DFT results

| Compound | Symmetry | System | Theory | Remark | Result |
|---|---|---|---|---|---|
| HfZrZn2Ga4 | I4/mmm | (110) biaxial strain, ε = +0.5% | DFT-LDA | - | N(E) within ~0.2 eV of E_F 0.281 states/eV per atom |
| ordered Hf0.125Ti0.875O2 | P1 | uniaxial ε_[001] = +2%, ε_⊥ = 0 | HSEsol | - | calculated electronic band gap 3.87 eV |
| TiMo4 | I4/m | - | GGA-PBEsol | - | N(E) within ~0.2 eV of E_F 0.608 states/eV per atom |
| Cs2KTbCl6 | P4/mmm | P4/mmm configuration, 67% heteroatomic pairs | GGA-PBEsol | doubtful | calculated electronic band gap 0.25 eV |
| Cr2Fe | Cmcm | - | LDA (VWN) | - | N(E) within ~0.2 eV of E_F 1.198 states/eV per atom; electron spin polarization in an energy window around E_F 18.30 %; largest on-site spin moment 1.494 μB |
| ordered Sr0.2Ba0.8O | C2/m | - | BEEF-vdW | doubtful: it includes the strain energy of another functional's geometry | heat of formation -2.69 eV/atom |
| TiSn2O6 | P-31m | fixed ZrSn2O6 cell | GGA-PBEsol | - | elastic tensor component C33 197.0 GPa; elastic tensor component C44 108.8 GPa; Hill-averaged Poisson ratio 0.236; isotropic aggregate V_P 6.723 km/s; polycrystalline shear wave velocity 3.950 km/s; Θ_D (elastic) 565.6 K |
| Lu2AsTe | P-3m1 | - | PET-OMAD-S (machine-learned potential) | - | polycrystalline shear wave velocity 1.690 km/s; Θ_D (elastic) 192.5 K |
| Pd3Co4Ni | Pm | - | GGA-PBEsol | - | magnetic moment 1.12 μB per atom |
| TaNbCo4Mo2 | P-4m2 | (001) biaxial strain, ε = +1.5% | r2SCAN meta-GGA | - | strain perpendicular to the (001) plane -2.022 % |
| Cs2ReCl6 | Fm-3m | - | r2SCAN meta-GGA | - | magnetic moment 0.33 μB per atom |
| Ag5Cu4 | I4/mmm | - | PET-OMat-S (machine-learned potential) | - | min. optical phonon freq. at Γ (imag. as negative) 43.84 cm^-1 |